Computed values

Q: What does DFT-r2SCAN give for RuCs2Cl5Br (I4mm) (-0.75% [100] uniaxial strain)?
A: The total magnetic moment per atom is 0.2 μB per atom.

Q: What does TM give for PtU (Cmcm) ((001) biaxial strain, ε = +3.6%) (remark: doubtful: a label or description may not fit the structure that was computed)?
A: The total magnetic moment per atom is 0.8 μB per atom.
In the lab, unstrained PtU (CrB type, Cmcm) shows a saturation moment per atom of 0.1 μB (approximate, magnetization).

Q: What does DFT-r2SCAN give for Ni3Co2Fe3Mn2 (P4/mmm)?
A: The total magnetic moment per atom is 2.0 μB per atom.

Task: estimate the DFT-PBEsol result for Mg3Co4Ga (P4/mmm).
Answer: total magnetic moment per atom 0.2 μB per atom

Q: What does rev-vdW-DF2 give for NbMnAl (P63/mmc) (spins ferromagnetic)?
A: The total magnetic moment per atom is 0.7 μB per atom.

Task: estimate the DFT-r2SCAN result for PbCoGdSi2 (Fmm2).
Answer: total magnetic moment per atom 1.4 μB per atom

Q: What does optPBE-vdW give for Sn2Co3 (P4/mmm) (remark: doubtful)?
A: The total magnetic moment per atom is 0.6 μB per atom.

Task: estimate the PBE+U result for NaCdVO4 (Cmcm).
Answer: total magnetic moment per atom 0.0 μB per atom

Q: What does LDA+U give for FeRb2F5 (P4/mmm) (-1.5% [001] uniaxial strain)?
A: The total magnetic moment per atom is 0.0 μB per atom.

Task: estimate the DFT-PBEsol result for Co4PdPt (Cm).
Answer: total magnetic moment per atom 1.3 μB per atom

Task: estimate the mBEEF result for Al2Co3Si (P4/mmm) (collinear AFM, moments changing sign from one (110) plane to the next).
Answer: total magnetic moment per atom 0.0 μB per atom

Task: estimate the DFT-r2SCAN result for Co4Fe4SiGe3 (Cm) (remark: doubtful: this method may have relaxed the cell to another structure than the given one).
Answer: total magnetic moment per atom 1.2 μB per atom

Q: What does DFT-PBEsol give for GaV2S4 (I4_1/amd) (-2% [110] uniaxial strain)?
A: The total magnetic moment per atom is 0.0 μB per atom.

Task: estimate the HISS result for Ga2CoRh4Mg (P4/mmm) (strained +3.6% in shear between [001] and [110]).
Answer: total magnetic moment per atom 0.4 μB per atom

Q: What does vdW-DF-cx give for TaCo2 (I4/mmm)?
A: The total magnetic moment per atom is 0.6 μB per atom.

Task: estimate the DFT-HSE06 result for CoMnSe2 (P-4m2) (remark: doubtful).
Answer: total magnetic moment per atom 0.5 μB per atom